According to transition-state theory on PBEsol with r²SCAN+rVV10's prefactor, a single P adatom on the W(100) surface (remark: the same calculation in r2SCAN+rVV10 missed its lab check on barriers) has a rate per path of hopping in the second easiest direction (25 °C) of 8e-21 s⁻¹, a rate per path of hopping in the second easiest direction (100 °C) of 3.4e-14 s⁻¹, a rate per path of hopping in the second easiest direction (250 °C) of 1.2e-06 s⁻¹ and a rate per path of hopping in the second easiest direction (400 °C) of 0.019 s⁻¹.

At the transition-state theory on rev-vdW-DF2 with r²SCAN+rVV10's prefactor level, a single Rh adatom on uncoated GaAs(110) (remark: the same calculation in r2SCAN+rVV10 missed its lab check on barriers; it lies within the top layers, so is no ordinary adatom; the saddle lies beneath the surface) shows a rate per path of hopping in the second easiest direction (25 °C) of 1.5e-06 s⁻¹, a rate per path of hopping in the second easiest direction (100 °C) of 0.0063 s⁻¹, a rate per path of hopping in the second easiest direction (250 °C) of 85 s⁻¹ and a rate per path of hopping in the second easiest direction (400 °C) of 17000 s⁻¹.

According to transition-state theory on PBEsol with r²SCAN+rVV10's prefactor, a single B adatom on the Cu(110) surface (remark: the same calculation in r2SCAN+rVV10 missed its lab check on barriers; the adatom is metastable, as it's lower once it enters or rearranges the surface) has a rate per path of hopping in the second easiest direction (25 °C) of 1.4e-14 s⁻¹, a rate per path of hopping in the second easiest direction (100 °C) of 3.4e-09 s⁻¹, a rate per path of hopping in the second easiest direction (250 °C) of 0.0048 s⁻¹ and a rate per path of hopping in the second easiest direction (400 °C) of 12 s⁻¹.

At the transition-state theory on rev-vdW-DF2 with r²SCAN+rVV10's prefactor level, a single S adatom on uncoated InP(110) (remark: the same calculation in r2SCAN+rVV10 missed its lab check on barriers; probably depends on the cell's size) shows a rate per path of hopping in the second easiest direction (25 °C) of 0.051 s⁻¹, a rate per path of hopping in the second easiest direction (100 °C) of 31 s⁻¹, a rate per path of hopping in the second easiest direction (250 °C) of 48000 s⁻¹ and a rate per path of hopping in the second easiest direction (400 °C) of 2.8e+06 s⁻¹.

According to transition-state theory on RPBE with r²SCAN+rVV10's prefactor, an isolated Sb adatom on the clean (010) surface of NiSi (space group Pnma, shortest axis b) (remark: the same calculation in r2SCAN+rVV10 missed its lab check on barriers; probably depends on the cell's size; the thin slab distorts; the surface is metastable, as it has a lower form) has a rate per path of hopping in the second easiest direction (25 °C) of 9.8 s⁻¹, a rate per path of hopping in the second easiest direction (100 °C) of 1900 s⁻¹, a rate per path of hopping in the second easiest direction (250 °C) of 810000 s⁻¹ and a rate per path of hopping in the second easiest direction (400 °C) of 2.3e+07 s⁻¹.

According to transition-state theory on rev-vdW-DF2 with r²SCAN+rVV10's prefactor, a single Zn atom adsorbed on the H-passivated Ge(100)-2×1 surface with one H per dimer atom (remark: the same calculation in r2SCAN+rVV10 missed its lab check on barriers) has a rate per path of hopping in the second easiest direction (25 °C) of 1e+11 s⁻¹ and a rate per path of hopping in the second easiest direction (100 °C) of 2.2e+11 s⁻¹.